trigonal Tc2Os3C (technetium osmium carbide) (space group P-3m1, no. 164) was studied in time-dependent r2SCAN, where its energy loss at the strongest EEL peak by time-dependent density functional theory equals 30.6 eV.
Within r2SCAN+rVV10, hexagonal InSiPS (space group P6_3mc, no. 186) is found to have a ΔEf of -0.3 eV/atom.
cubic AuHg3 intermetallic (space group Pm-3m, no. 221) was studied in r2SCAN meta-GGA, where its majority-minus-minority spin polarisation of the current equals 0.00 %, its minimum plasma frequency over all directions equals 7.89 eV, its largest principal value of the plasma frequency tensor equals 7.89 eV, its ρλ product equals 9.7 10⁻¹⁶ Ω m², its ρλ along the best axis equals 9.7 10⁻¹⁶ Ω m² and its resistivity–mean free path product along the least favorable axis equals 9.7 10⁻¹⁶ Ω m².
Within r2SCAN meta-GGA, trigonal Rb3MgTiBr9 (rubidium magnesium titanium bromide) (space group P3m1, no. 156) is found to have a net spin moment of 0.0 μB per atom.